Computed values

r2SCAN+rVV10 run on Si(100)-(2×1):F with one F per dimer atom, etch step F2(g) → F (on a further Si and a further Si) + F (on a further Si), with the surface's Si-Si parted (the first reaction of F2 near the Si-O back bond of (*O)2(*SiF)SiF; O inserted in two of its back bonds), 1.18 nm² cell finished: zero-point vibrational energy (ZPVE) correction to the pre-reaction adsorption energy = 0.02 eV, ZPE correction to the reaction energy (separated reactants → product) = 0.06 eV
r2SCAN+rVV10 run on otherwise H-covered (0001) surface of 4H-SiC, reaction C2H4(g) → C2H4* (addition to dangling bonds; one C atom bonds to the bare site) at a bare Si atom, a neighbouring Si bears H, 0.98 nm² cell finished: zero-point vibrational energy (ZPVE) correction to the adsorption energy of the reactant before it reacts = 0.03 eV, zero-point energy correction to the reaction energy from the separated reactants to the product = 0.02 eV